SrCu3Mn4O12 [Im-3, cubic] | PBE+U | net spin moment 0.75 Bohr magnetons per atom